Relaxed structures from a DFT study of these cases:
- a 2-atom Sb cluster on bare CoSi2(111), ending in a Si-Co-Si trilayer
- a single Sb adatom on bare CoSi2(111), ending in a Si-Co-Si trilayer
- a 3-atom Sb cluster on bare CoSi2(111), ending in a Si-Co-Si trilayer
- a 4-atom Sb cluster on bare CoSi2(111), ending in a Si-Co-Si trilayer
- a 5-atom Sb cluster on bare CoSi2(111), ending in a Si-Co-Si trilayer
- a 6-atom Sb cluster on bare CoSi2(111), ending in a Si-Co-Si trilayer

They can include metastable forms and reference structures, such as a clean host or a free molecule. Learned potentials proposed many of the starting structures, and made any amorphous part.

A slab (Co27SbSi54), relaxed in r2SCAN+rVV10 with the first 27 atoms held:
82
Lattice="11.2586 0 0 -5.6293 9.7502 0 0 0 26.1" pbc="T T F"
Si 0 0 2
Si 3.753 0 2
Si 7.506 0 2
Si -1.876 3.25 2
Si 1.876 3.25 2
Si 5.629 3.25 2
Si -3.753 6.5 2
Si 0 6.5 2
Si 3.753 6.5 2
Co 0 2.167 2.766
Co 3.753 2.167 2.766
Co 7.506 2.167 2.766
Co -1.876 5.417 2.766
Co 1.876 5.417 2.766
Co 5.629 5.417 2.766
Co -3.753 8.667 2.766
Co 0 8.667 2.766
Co 3.753 8.667 2.766
Si 1.876 1.083 3.532
Si 5.629 1.083 3.532
Si 9.382 1.083 3.532
Si 0 4.333 3.532
Si 3.753 4.333 3.532
Si 7.506 4.333 3.532
Si -1.876 7.584 3.532
Si 1.876 7.584 3.532
Si 5.629 7.584 3.532
Si 0.001 2.166 5.023
Si 3.753 2.166 5.023
Si 7.506 2.151 5.038
Si -1.862 5.424 5.038
Si 1.877 5.415 5.025
Si 5.617 5.424 5.038
Si -3.752 8.667 5.023
Si 0 8.666 5.025
Si 3.755 8.666 5.025
Co 1.877 1.083 5.831
Co 7.507 4.333 5.816
Co 1.877 7.583 5.845
Co 5.616 1.074 5.868
Co 9.396 1.074 5.868
Co 0.015 4.325 5.868
Co 3.74 4.325 5.868
Co -1.875 7.599 5.868
Co 5.63 7.599 5.868
Si 1.877 3.252 6.688
Si 5.634 3.251 6.655
Si 9.38 3.251 6.655
Si 0.006 6.503 6.656
Si 3.749 6.502 6.656
Si 7.507 6.496 6.655
Si -1.874 9.749 6.688
Si 1.877 9.743 6.656
Si 5.628 9.748 6.688
Si 1.877 1.083 8.031
Si 7.508 4.332 8.089
Si 1.878 7.582 8.142
Si 5.625 1.069 8.162
Si 9.389 1.069 8.162
Si 0.016 4.334 8.162
Si 3.741 4.334 8.162
Si -1.867 7.594 8.162
Si 5.623 7.594 8.162
Co 0.002 6.5 8.947
Co 3.754 6.499 8.948
Co 1.878 9.748 8.947
Co 5.673 3.273 8.95
Co 9.343 3.273 8.951
Co 7.507 6.451 8.95
Co 0.091 0.05 9.067
Co 3.665 0.051 9.067
Co 1.878 3.146 9.067
Si -0.127 2.24 9.601
Si 3.885 2.241 9.601
Si 7.508 2.156 9.622
Si -1.866 5.42 9.622
Si 1.878 5.421 9.623
Si 5.622 5.421 9.622
Si -3.752 8.515 9.601
Si 0.005 8.664 9.623
Si 3.75 8.663 9.623
Sb 1.881 1.081 11.075

A slab (Co27SbSi54), relaxed in RPBE with the first 27 atoms held:
82
Lattice="11.2586 0 0 -5.6293 9.7502 0 0 0 26.1" pbc="T T F"
Si 0 0 2
Si 3.753 0 2
Si 7.506 0 2
Si -1.876 3.25 2
Si 1.876 3.25 2
Si 5.629 3.25 2
Si -3.753 6.5 2
Si 0 6.5 2
Si 3.753 6.5 2
Co 0 2.167 2.766
Co 3.753 2.167 2.766
Co 7.506 2.167 2.766
Co -1.876 5.417 2.766
Co 1.876 5.417 2.766
Co 5.629 5.417 2.766
Co -3.753 8.667 2.766
Co 0 8.667 2.766
Co 3.753 8.667 2.766
Si 1.876 1.083 3.532
Si 5.629 1.083 3.532
Si 9.382 1.083 3.532
Si 0 4.333 3.532
Si 3.753 4.333 3.532
Si 7.506 4.333 3.532
Si -1.876 7.584 3.532
Si 1.876 7.584 3.532
Si 5.629 7.584 3.532
Si -0.002 2.167 5.054
Si 3.754 2.167 5.054
Si 7.506 2.151 5.067
Si -1.863 5.424 5.067
Si 1.876 5.416 5.057
Si 5.616 5.424 5.067
Si -3.753 8.665 5.054
Si -0.001 8.667 5.057
Si 3.753 8.667 5.057
Co 1.876 1.083 5.901
Co 5.617 1.077 5.947
Co 9.395 1.077 5.947
Co 0.012 4.326 5.948
Co 3.741 4.326 5.947
Co 7.506 4.333 5.875
Co -1.877 7.598 5.947
Co 1.876 7.583 5.917
Co 5.63 7.597 5.948
Si 3.754 -0.001 6.795
Si 11.258 -0.001 6.794
Si 1.876 3.251 6.795
Si 5.635 3.253 6.773
Si 9.377 3.253 6.773
Si 0.005 6.503 6.777
Si 3.748 6.503 6.776
Si 7.506 6.494 6.773
Si 1.876 9.744 6.777
Si 1.877 1.083 8.147
Si 7.506 4.333 8.174
Si 5.622 1.072 8.286
Si 9.389 1.072 8.287
Si 0.013 4.333 8.287
Si 3.739 4.333 8.287
Si -1.87 7.595 8.287
Si 1.876 7.583 8.256
Si 5.623 7.595 8.287
Co 5.691 3.286 9.122
Co 9.32 3.286 9.122
Co 7.506 6.429 9.122
Co 0.004 6.503 9.122
Co 3.749 6.502 9.122
Co 1.876 9.746 9.121
Co 0.096 0.056 9.244
Co 3.657 0.055 9.244
Co 1.876 3.139 9.244
Si 7.506 2.137 9.846
Si -0.151 2.254 9.808
Si 3.903 2.253 9.807
Si -1.851 5.432 9.846
Si 1.876 5.414 9.823
Si 5.604 5.432 9.845
Si -3.753 8.493 9.807
Si -0.003 8.668 9.823
Si 3.755 8.668 9.823
Sb 1.876 1.083 11.297

A slab (Co27Sb2Si54), relaxed in r2SCAN+rVV10 with the first 27 atoms held:
83
Lattice="11.2586 0 0 -5.6293 9.7502 0 0 0 26.1" pbc="T T F"
Si 0 0 2
Si 3.753 0 2
Si 7.506 0 2
Si -1.876 3.25 2
Si 1.876 3.25 2
Si 5.629 3.25 2
Si -3.753 6.5 2
Si 0 6.5 2
Si 3.753 6.5 2
Co 0 2.167 2.766
Co 3.753 2.167 2.766
Co 7.506 2.167 2.766
Co -1.876 5.417 2.766
Co 1.876 5.417 2.766
Co 5.629 5.417 2.766
Co -3.753 8.667 2.766
Co 0 8.667 2.766
Co 3.753 8.667 2.766
Si 1.876 1.083 3.532
Si 5.629 1.083 3.532
Si 9.382 1.083 3.532
Si 0 4.333 3.532
Si 3.753 4.333 3.532
Si 7.506 4.333 3.532
Si -1.876 7.584 3.532
Si 1.876 7.584 3.532
Si 5.629 7.584 3.532
Si 0.009 2.154 5.032
Si 3.753 2.162 5.034
Si 7.498 2.154 5.032
Si -1.875 5.425 5.036
Si 1.889 5.422 5.03
Si 5.618 5.422 5.031
Si -3.754 8.664 5.028
Si 0.004 8.663 5.028
Si 3.754 8.658 5.019
Co 9.383 1.073 5.849
Co 1.883 7.581 5.845
Co 5.624 7.582 5.845
Co 1.881 1.079 5.86
Co 5.626 1.079 5.86
Co 0.012 4.332 5.851
Co 3.753 4.337 5.853
Co 7.495 4.332 5.851
Co -1.875 7.588 5.851
Si 1.885 3.247 6.639
Si 5.622 3.247 6.638
Si 9.382 3.245 6.554
Si 3.753 0.005 6.684
Si -3.756 6.515 6.655
Si 0.005 6.515 6.656
Si 3.754 6.506 6.674
Si -5.627 9.745 6.666
Si 1.875 9.744 6.666
Si 9.383 1.056 8.132
Si 3.755 4.342 8.143
Si 0.017 4.373 8.143
Si 7.494 4.373 8.143
Si -1.874 7.588 8.134
Si 1.873 7.577 8.125
Si 5.636 7.577 8.126
Si 1.858 1.069 8.156
Si 5.651 1.069 8.156
Co -1.874 3.277 8.804
Co 1.867 3.254 8.932
Co 5.643 3.253 8.93
Co 3.754 0.009 8.993
Co -3.762 6.514 8.962
Co 0.014 6.514 8.964
Co 3.755 6.511 8.985
Co 1.876 9.702 8.981
Co 5.632 9.703 8.981
Si -0.022 2.206 9.589
Si 3.754 2.173 9.562
Si 7.533 2.205 9.588
Si -1.874 5.438 9.556
Si 1.884 5.424 9.603
Si 5.626 5.424 9.601
Si -3.72 8.658 9.622
Si -0.031 8.658 9.624
Si 3.754 8.639 9.658
Sb 7.884 0.445 11.508
Sb 10.883 0.446 11.508

A slab (Co27Sb2Si54), relaxed in r2SCAN+rVV10 with the first 27 atoms held:
83
Lattice="11.2586 0 0 -5.6293 9.7502 0 0 0 26.1" pbc="T T F"
Si 0 0 2
Si 3.753 0 2
Si 7.506 0 2
Si -1.876 3.25 2
Si 1.876 3.25 2
Si 5.629 3.25 2
Si -3.753 6.5 2
Si 0 6.5 2
Si 3.753 6.5 2
Co 0 2.167 2.766
Co 3.753 2.167 2.766
Co 7.506 2.167 2.766
Co -1.876 5.417 2.766
Co 1.876 5.417 2.766
Co 5.629 5.417 2.766
Co -3.753 8.667 2.766
Co 0 8.667 2.766
Co 3.753 8.667 2.766
Si 1.876 1.083 3.532
Si 5.629 1.083 3.532
Si 9.382 1.083 3.532
Si 0 4.333 3.532
Si 3.753 4.333 3.532
Si 7.506 4.333 3.532
Si -1.876 7.584 3.532
Si 1.876 7.584 3.532
Si 5.629 7.584 3.532
Si 0 2.167 5.03
Si 3.754 2.175 5.038
Si 7.508 2.167 5.03
Si -1.875 5.415 5.03
Si 1.88 5.418 5.027
Si 5.627 5.418 5.027
Si -3.759 8.662 5.038
Si 0.008 8.662 5.038
Si 3.753 8.663 5.027
Co 1.875 1.085 5.843
Co 5.633 1.085 5.843
Co 9.383 1.08 5.846
Co 0.004 4.334 5.846
Co 7.504 4.334 5.846
Co -1.875 7.58 5.843
Co 3.753 4.343 5.866
Co 1.886 7.578 5.866
Co 5.621 7.578 5.865
Si -1.875 3.249 6.648
Si 0.001 -0.001 6.662
Si 3.754 -0.001 6.653
Si 1.878 3.25 6.663
Si 5.63 3.25 6.662
Si -3.752 6.5 6.662
Si 0.002 6.5 6.663
Si 3.754 6.5 6.685
Si 1.877 9.749 6.662
Si 1.878 1.083 8.139
Si 5.631 1.083 8.139
Si 9.384 1.102 8.132
Si -0.016 4.323 8.132
Si 7.525 4.323 8.132
Si -1.875 7.582 8.139
Si 3.754 4.34 8.16
Si 1.884 7.579 8.16
Si 5.625 7.579 8.159
Co -1.875 3.249 8.947
Co -1.875 9.749 8.945
Co 1.881 3.248 8.958
Co 5.628 3.248 8.957
Co -3.751 6.502 8.956
Co 0.002 6.502 8.957
Co 3.755 6.5 9.037
Co -5.625 9.748 8.956
Co 1.875 9.748 8.957
Si 3.755 2.149 9.615
Si -0.001 2.168 9.625
Si 7.51 2.167 9.625
Si -1.875 5.412 9.625
Si 1.796 5.368 9.629
Si 5.713 5.369 9.626
Si -3.737 8.674 9.615
Si -0.013 8.675 9.616
Si 3.755 8.761 9.625
Sb 3.751 6.494 11.48
Sb 3.794 6.529 13.996

A slab (Co27Sb2Si54), relaxed in RPBE with the first 27 atoms held:
83
Lattice="11.2586 0 0 -5.6293 9.7502 0 0 0 26.1" pbc="T T F"
Si 0 0 2
Si 3.753 0 2
Si 7.506 0 2
Si -1.876 3.25 2
Si 1.876 3.25 2
Si 5.629 3.25 2
Si -3.753 6.5 2
Si 0 6.5 2
Si 3.753 6.5 2
Co 0 2.167 2.766
Co 3.753 2.167 2.766
Co 7.506 2.167 2.766
Co -1.876 5.417 2.766
Co 1.876 5.417 2.766
Co 5.629 5.417 2.766
Co -3.753 8.667 2.766
Co 0 8.667 2.766
Co 3.753 8.667 2.766
Si 1.876 1.083 3.532
Si 5.629 1.083 3.532
Si 9.382 1.083 3.532
Si 0 4.333 3.532
Si 3.753 4.333 3.532
Si 7.506 4.333 3.532
Si -1.876 7.584 3.532
Si 1.876 7.584 3.532
Si 5.629 7.584 3.532
Si 0.007 2.16 5.07
Si 3.753 2.166 5.067
Si 7.499 2.16 5.07
Si -1.876 5.425 5.066
Si 1.891 5.427 5.056
Si 5.615 5.428 5.056
Si -3.754 8.666 5.059
Si 0.002 8.666 5.058
Si 3.753 8.66 5.051
Co 1.88 1.079 5.938
Co 5.626 1.079 5.938
Co 9.382 1.071 5.933
Co 0.017 4.34 5.915
Co 3.753 4.34 5.922
Co 7.489 4.34 5.914
Co -1.876 7.592 5.928
Co 1.88 7.588 5.92
Co 5.626 7.588 5.92
Si -1.877 3.253 6.678
Si 0.003 0 6.79
Si 3.753 0.01 6.804
Si 7.503 0 6.79
Si 1.885 3.25 6.766
Si 5.621 3.25 6.765
Si -3.756 6.516 6.772
Si 0.003 6.516 6.772
Si 3.753 6.505 6.784
Si 0.013 4.377 8.246
Si 7.493 4.376 8.246
Si 1.872 7.578 8.242
Si 5.634 7.579 8.243
Si 1.854 1.076 8.285
Si 5.652 1.076 8.285
Si 9.382 1.062 8.275
Si 3.753 4.338 8.26
Si -1.876 7.588 8.255
Co -1.876 3.286 8.972
Co 1.858 3.254 9.111
Co 5.649 3.254 9.11
Co 0.016 6.52 9.136
Co 3.753 6.513 9.141
Co 7.49 6.52 9.136
Co 3.753 0.015 9.157
Co 1.873 9.701 9.164
Co 5.633 9.701 9.164
Si -0.036 2.219 9.827
Si 3.753 2.185 9.79
Si 7.542 2.218 9.826
Si -1.876 5.441 9.77
Si 1.885 5.418 9.819
Si 5.622 5.418 9.819
Si -3.708 8.659 9.846
Si -0.045 8.659 9.847
Si 3.753 8.627 9.883
Sb 7.862 0.396 11.75
Sb 10.901 0.397 11.751

A slab (Co27Sb2Si54), relaxed in RPBE with the first 27 atoms held:
83
Lattice="11.2586 0 0 -5.6293 9.7502 0 0 0 26.1" pbc="T T F"
Si 0 0 2
Si 3.753 0 2
Si 7.506 0 2
Si -1.876 3.25 2
Si 1.876 3.25 2
Si 5.629 3.25 2
Si -3.753 6.5 2
Si 0 6.5 2
Si 3.753 6.5 2
Co 0 2.167 2.766
Co 3.753 2.167 2.766
Co 7.506 2.167 2.766
Co -1.876 5.417 2.766
Co 1.876 5.417 2.766
Co 5.629 5.417 2.766
Co -3.753 8.667 2.766
Co 0 8.667 2.766
Co 3.753 8.667 2.766
Si 1.876 1.083 3.532
Si 5.629 1.083 3.532
Si 9.382 1.083 3.532
Si 0 4.333 3.532
Si 3.753 4.333 3.532
Si 7.506 4.333 3.532
Si -1.876 7.584 3.532
Si 1.876 7.584 3.532
Si 5.629 7.584 3.532
Si 0.001 2.166 5.059
Si 3.753 2.178 5.068
Si 7.504 2.166 5.059
Si -1.876 5.418 5.059
Si 1.878 5.418 5.059
Si 5.628 5.418 5.059
Si -3.762 8.661 5.068
Si 0.01 8.661 5.068
Si 3.753 8.665 5.059
Co 1.876 1.083 5.914
Co 5.629 1.083 5.914
Co 9.382 1.081 5.918
Co 0.003 4.335 5.918
Co 3.753 4.349 5.947
Co 7.503 4.335 5.918
Co -1.876 7.583 5.914
Co 1.89 7.576 5.947
Co 5.616 7.576 5.947
Si 0.002 0 6.78
Si 3.753 0 6.779
Si 7.504 0 6.78
Si -1.876 3.25 6.764
Si 1.878 3.248 6.78
Si 5.628 3.248 6.78
Si -3.752 6.502 6.78
Si -0.001 6.502 6.78
Si 3.753 6.5 6.813
Si 9.382 1.103 8.247
Si -0.017 4.324 8.248
Si 7.523 4.323 8.247
Si 1.878 1.082 8.253
Si 5.627 1.082 8.253
Si 3.753 4.346 8.29
Si -1.876 7.585 8.253
Si 1.887 7.578 8.289
Si 5.619 7.577 8.29
Co 0.006 0 9.124
Co 3.753 0 9.127
Co 7.5 0 9.124
Co -1.876 3.25 9.12
Co 1.88 3.245 9.124
Co 5.626 3.245 9.124
Co -3.75 6.505 9.124
Co -0.003 6.505 9.124
Co 3.752 6.5 9.261
Si 3.753 2.148 9.832
Si -0.003 2.168 9.834
Si 7.509 2.168 9.834
Si -1.876 5.413 9.834
Si 1.78 5.361 9.839
Si 5.727 5.36 9.839
Si -3.737 8.676 9.832
Si -0.016 8.676 9.832
Si 3.753 8.779 9.84
Sb 3.76 6.503 11.746
Sb 3.717 6.51 14.299

A slab (Co27Sb3Si54), relaxed in r2SCAN+rVV10 with the first 27 atoms held:
84
Lattice="11.2586 0 0 -5.6293 9.7502 0 0 0 26.1" pbc="T T F"
Si 0 0 2
Si 3.753 0 2
Si 7.506 0 2
Si -1.876 3.25 2
Si 1.876 3.25 2
Si 5.629 3.25 2
Si -3.753 6.5 2
Si 0 6.5 2
Si 3.753 6.5 2
Co 0 2.167 2.766
Co 3.753 2.167 2.766
Co 7.506 2.167 2.766
Co -1.876 5.417 2.766
Co 1.876 5.417 2.766
Co 5.629 5.417 2.766
Co -3.753 8.667 2.766
Co 0 8.667 2.766
Co 3.753 8.667 2.766
Si 1.876 1.083 3.532
Si 5.629 1.083 3.532
Si 9.382 1.083 3.532
Si 0 4.333 3.532
Si 3.753 4.333 3.532
Si 7.506 4.333 3.532
Si -1.876 7.584 3.532
Si 1.876 7.584 3.532
Si 5.629 7.584 3.532
Si 0.002 2.168 5.024
Si 3.745 2.171 5.038
Si 7.518 2.172 5.038
Si -1.873 5.415 5.024
Si 1.876 5.414 5.024
Si 5.632 5.423 5.029
Si -3.757 8.662 5.029
Si 0.002 8.654 5.038
Si 3.761 8.662 5.03
Co 5.631 1.082 5.832
Co 0.001 4.332 5.832
Co 1.868 1.076 5.852
Co 9.394 1.076 5.852
Co 3.755 4.344 5.852
Co 7.508 4.345 5.852
Co -1.885 7.576 5.853
Co 1.889 7.576 5.852
Co 5.631 7.582 5.876
Si 5.631 3.251 6.645
Si -1.876 9.748 6.645
Si 1.88 9.748 6.644
Si -1.871 3.251 6.652
Si 1.875 3.251 6.652
Si 0.002 6.495 6.652
Si 3.759 6.501 6.688
Si 7.504 6.501 6.689
Si 5.631 9.744 6.688
Si 1.87 1.096 8.137
Si 5.633 1.081 8.127
Si 9.396 1.096 8.137
Si 0.003 4.331 8.113
Si 3.738 4.332 8.137
Si 7.527 4.333 8.137
Si -1.866 7.565 8.137
Si 1.872 7.564 8.137
Si 5.632 7.581 8.158
Co 5.633 3.247 8.938
Co -1.872 9.748 8.938
Co 1.88 9.748 8.936
Co 0.003 0.009 9.033
Co -1.871 3.249 8.955
Co 1.878 3.248 8.954
Co -3.74 6.492 9.036
Co 0.003 6.496 8.955
Co 3.746 6.492 9.033
Si 0.003 2.219 9.615
Si 3.753 2.166 9.594
Si 7.512 2.166 9.593
Si -1.827 5.388 9.614
Si 1.832 5.387 9.614
Si 5.632 5.361 9.612
Si -3.704 8.692 9.612
Si 0.003 8.661 9.592
Si 3.711 8.691 9.612
Sb 4.105 6.699 11.564
Sb 7.155 6.702 11.566
Sb 5.633 9.345 11.564

A slab (Co27Sb3Si54), relaxed in r2SCAN+rVV10 with the first 27 atoms held:
84
Lattice="11.2586 0 0 -5.6293 9.7502 0 0 0 26.1" pbc="T T F"
Si 0 0 2
Si 3.753 0 2
Si 7.506 0 2
Si -1.876 3.25 2
Si 1.876 3.25 2
Si 5.629 3.25 2
Si -3.753 6.5 2
Si 0 6.5 2
Si 3.753 6.5 2
Co 0 2.167 2.766
Co 3.753 2.167 2.766
Co 7.506 2.167 2.766
Co -1.876 5.417 2.766
Co 1.876 5.417 2.766
Co 5.629 5.417 2.766
Co -3.753 8.667 2.766
Co 0 8.667 2.766
Co 3.753 8.667 2.766
Si 1.876 1.083 3.532
Si 5.629 1.083 3.532
Si 9.382 1.083 3.532
Si 0 4.333 3.532
Si 3.753 4.333 3.532
Si 7.506 4.333 3.532
Si -1.876 7.584 3.532
Si 1.876 7.584 3.532
Si 5.629 7.584 3.532
Si 7.521 2.149 5.035
Si -0.002 2.166 5.025
Si 3.726 2.182 5.047
Si -1.863 5.409 5.032
Si 1.876 5.419 5.025
Si 5.63 5.413 5.03
Si -3.75 8.668 5.03
Si 0.023 8.662 5.035
Si 3.761 8.662 5.024
Co 5.619 1.089 5.83
Co 0.01 4.327 5.845
Co 7.512 4.316 5.838
Co -1.859 7.587 5.838
Co 5.634 7.581 5.848
Co 1.85 1.077 5.874
Co 9.401 1.068 5.868
Co 3.745 4.359 5.874
Co 1.899 7.575 5.868
Si 3.745 0.004 6.637
Si 7.5 0.003 6.639
Si 5.622 3.255 6.637
Si -3.735 6.49 6.599
Si -1.863 3.246 6.652
Si 1.876 3.25 6.678
Si 0.01 6.49 6.652
Si 3.76 6.508 6.703
Si 5.625 9.74 6.703
Si 5.6 1.1 8.11
Si 0.008 4.329 8.14
Si 7.54 4.318 8.121
Si -1.846 7.561 8.121
Si 5.677 7.556 8.089
Si 1.842 1.072 8.178
Si 9.388 1.093 8.157
Si 3.746 4.369 8.178
Si 1.87 7.574 8.157
Co 3.751 0.001 8.93
Co 7.452 0.031 8.944
Co 5.627 3.251 8.93
Co -3.71 6.475 8.884
Co -1.858 3.23 8.958
Co 1.878 3.249 8.977
Co 0.026 6.494 8.958
Co 3.812 6.559 9.092
Co 5.608 9.67 9.092
Si 3.62 8.743 9.501
Si 0.014 2.171 9.64
Si 3.748 2.17 9.595
Si 7.508 2.231 9.611
Si -1.843 5.397 9.612
Si 1.879 5.402 9.641
Si 5.692 5.386 9.571
Si -3.695 8.628 9.571
Si -0.054 8.633 9.611
Sb 5.181 7.843 11.316
Sb 6.889 0.356 11.507
Sb 3.218 8.977 13.037

A slab (Co27Sb3Si54), relaxed in RPBE with the first 27 atoms held:
84
Lattice="11.2586 0 0 -5.6293 9.7502 0 0 0 26.1" pbc="T T F"
Si 0 0 2
Si 3.753 0 2
Si 7.506 0 2
Si -1.876 3.25 2
Si 1.876 3.25 2
Si 5.629 3.25 2
Si -3.753 6.5 2
Si 0 6.5 2
Si 3.753 6.5 2
Co 0 2.167 2.766
Co 3.753 2.167 2.766
Co 7.506 2.167 2.766
Co -1.876 5.417 2.766
Co 1.876 5.417 2.766
Co 5.629 5.417 2.766
Co -3.753 8.667 2.766
Co 0 8.667 2.766
Co 3.753 8.667 2.766
Si 1.876 1.083 3.532
Si 5.629 1.083 3.532
Si 9.382 1.083 3.532
Si 0 4.333 3.532
Si 3.753 4.333 3.532
Si 7.506 4.333 3.532
Si -1.876 7.584 3.532
Si 1.876 7.584 3.532
Si 5.629 7.584 3.532
Si 0 2.169 5.053
Si 3.745 2.171 5.067
Si 7.513 2.171 5.067
Si -1.874 5.415 5.053
Si 1.874 5.415 5.053
Si 5.629 5.424 5.062
Si -3.759 8.663 5.062
Si 0 8.658 5.067
Si 3.759 8.663 5.062
Co 1.863 1.077 5.927
Co 5.629 1.083 5.903
Co 9.396 1.077 5.927
Co 0 4.333 5.906
Co 3.752 4.348 5.927
Co 7.507 4.348 5.927
Co -1.889 7.575 5.927
Co 1.889 7.575 5.927
Co 5.629 7.583 5.971
Si 3.753 0 6.771
Si 7.505 0 6.771
Si 5.629 3.25 6.771
Si -1.876 3.25 6.764
Si 1.876 3.25 6.764
Si 0 6.5 6.764
Si 3.756 6.502 6.812
Si 7.503 6.502 6.812
Si 5.629 9.747 6.812
Si 5.629 1.083 8.238
Si 0 4.333 8.231
Si 1.869 1.095 8.255
Si 9.389 1.095 8.255
Si 3.739 4.334 8.255
Si 7.519 4.334 8.255
Si -1.87 7.572 8.255
Si 1.87 7.572 8.255
Si 5.629 7.583 8.312
Co 3.756 0.002 9.113
Co 7.502 0.002 9.112
Co 1.881 3.248 9.12
Co 5.629 3.246 9.113
Co 9.378 3.248 9.12
Co 0 6.505 9.12
Co 0 0.016 9.224
Co -3.739 6.492 9.224
Co 3.739 6.492 9.224
Si 0 2.234 9.815
Si 3.759 2.163 9.818
Si 7.499 2.163 9.817
Si -1.818 5.383 9.815
Si 1.818 5.383 9.815
Si 5.629 5.351 9.829
Si -3.696 8.7 9.829
Si 0 8.674 9.818
Si 3.696 8.7 9.829
Sb 4.09 6.695 11.807
Sb 7.171 6.694 11.806
Sb 5.63 9.361 11.806

A slab (Co27Sb3Si54), relaxed in RPBE with the first 27 atoms held:
84
Lattice="11.2586 0 0 -5.6293 9.7502 0 0 0 26.1" pbc="T T F"
Si 0 0 2
Si 3.753 0 2
Si 7.506 0 2
Si -1.876 3.25 2
Si 1.876 3.25 2
Si 5.629 3.25 2
Si -3.753 6.5 2
Si 0 6.5 2
Si 3.753 6.5 2
Co 0 2.167 2.766
Co 3.753 2.167 2.766
Co 7.506 2.167 2.766
Co -1.876 5.417 2.766
Co 1.876 5.417 2.766
Co 5.629 5.417 2.766
Co -3.753 8.667 2.766
Co 0 8.667 2.766
Co 3.753 8.667 2.766
Si 1.876 1.083 3.532
Si 5.629 1.083 3.532
Si 9.382 1.083 3.532
Si 0 4.333 3.532
Si 3.753 4.333 3.532
Si 7.506 4.333 3.532
Si -1.876 7.584 3.532
Si 1.876 7.584 3.532
Si 5.629 7.584 3.532
Si 7.516 2.146 5.061
Si -0.008 2.163 5.055
Si 3.726 2.182 5.077
Si -1.866 5.411 5.058
Si 1.875 5.425 5.055
Si 5.632 5.414 5.061
Si -3.75 8.666 5.061
Si 0.023 8.668 5.061
Si 3.758 8.664 5.054
Co 5.615 1.091 5.9
Co 0.011 4.327 5.917
Co 7.511 4.313 5.904
Co -1.856 7.589 5.904
Co 5.631 7.582 5.929
Co 1.845 1.075 5.953
Co 9.394 1.065 5.952
Co 3.744 4.364 5.953
Co 1.899 7.582 5.952
Si -3.731 6.488 6.723
Si 3.742 0.004 6.761
Si 7.487 0.011 6.774
Si -1.866 3.247 6.764
Si 1.879 3.248 6.793
Si 5.621 3.257 6.761
Si 0.008 6.492 6.764
Si 3.76 6.514 6.826
Si 5.621 9.737 6.826
Si 5.594 1.104 8.219
Si 7.532 4.32 8.224
Si -1.852 7.567 8.225
Si 5.675 7.557 8.222
Si 1.839 1.067 8.301
Si 9.376 1.088 8.285
Si 0.004 4.331 8.25
Si 3.748 4.373 8.3
Si 1.869 7.586 8.286
Co 3.753 0.008 9.104
Co 7.428 0.045 9.142
Co -1.86 3.234 9.118
Co 5.622 3.246 9.104
Co 1.875 3.251 9.138
Co -3.712 6.477 9.055
Co 0.022 6.494 9.118
Co 3.813 6.563 9.278
Co 5.605 9.667 9.278
Si 3.6 8.755 9.732
Si 0.012 2.173 9.831
Si 3.741 2.173 9.811
Si 7.509 2.252 9.831
Si -1.852 5.402 9.814
Si 1.877 5.403 9.831
Si 5.704 5.375 9.791
Si -3.68 8.623 9.791
Si -0.073 8.621 9.831
Sb 5.189 7.838 11.569
Sb 6.837 0.386 11.777
Sb 3.205 8.984 13.328

A slab (Co27Sb4Si54), relaxed in r2SCAN+rVV10 with the first 27 atoms held:
85
Lattice="11.2586 0 0 -5.6293 9.7502 0 0 0 26.1" pbc="T T F"
Si 0 0 2
Si 3.753 0 2
Si 7.506 0 2
Si -1.876 3.25 2
Si 1.876 3.25 2
Si 5.629 3.25 2
Si -3.753 6.5 2
Si 0 6.5 2
Si 3.753 6.5 2
Co 0 2.167 2.766
Co 3.753 2.167 2.766
Co 7.506 2.167 2.766
Co -1.876 5.417 2.766
Co 1.876 5.417 2.766
Co 5.629 5.417 2.766
Co -3.753 8.667 2.766
Co 0 8.667 2.766
Co 3.753 8.667 2.766
Si 1.876 1.083 3.532
Si 5.629 1.083 3.532
Si 9.382 1.083 3.532
Si 0 4.333 3.532
Si 3.753 4.333 3.532
Si 7.506 4.333 3.532
Si -1.876 7.584 3.532
Si 1.876 7.584 3.532
Si 5.629 7.584 3.532
Si -0.002 2.164 5.034
Si 3.763 2.162 5.039
Si 7.506 2.164 5.032
Si -1.872 5.415 5.039
Si 1.878 5.426 5.038
Si 5.617 5.41 5.043
Si -3.752 8.671 5.038
Si 0.004 8.668 5.03
Si 3.753 8.665 5.031
Co 1.88 1.093 5.848
Co 9.373 1.078 5.842
Co 0.009 4.333 5.847
Co 7.497 4.33 5.836
Co -1.873 7.587 5.839
Co 5.622 7.58 5.837
Co 5.64 1.079 5.857
Co 3.74 4.328 5.858
Co 1.879 7.595 5.855
Si 3.751 0.005 6.63
Si 11.255 0.003 6.614
Si 5.622 3.249 6.644
Si 9.377 3.251 6.612
Si -3.754 6.504 6.616
Si -0.001 6.505 6.629
Si 3.746 6.501 6.644
Si 7.502 0.002 6.656
Si 1.87 3.25 6.665
Si 1.894 1.073 8.122
Si 5.647 1.067 8.138
Si 9.344 1.06 8.101
Si 3.732 4.322 8.147
Si 0 4.353 8.121
Si 7.511 4.35 8.112
Si -1.866 7.588 8.113
Si 1.871 7.605 8.138
Si 5.647 7.58 8.113
Co 3.757 0.005 8.944
Co 9.366 3.247 8.918
Co -3.746 6.505 8.924
Co 0.005 6.503 8.943
Co 5.617 9.739 8.923
Co 1.872 3.25 9.033
Co 5.626 3.251 8.953
Co 3.753 6.498 8.953
Co 7.516 0.006 9.054
Si -0.03 2.153 9.442
Si 3.777 2.154 9.595
Si 7.466 2.207 9.604
Si 5.63 5.421 9.56
Si -1.881 5.457 9.588
Si 1.873 5.455 9.594
Si -3.724 8.649 9.587
Si 3.765 8.617 9.603
Si -0.034 8.652 9.587
Sb 0.074 0.155 11.47
Sb -1.707 3.258 11.466
Sb 8.081 0.337 11.557
Sb 1.377 2.971 11.575
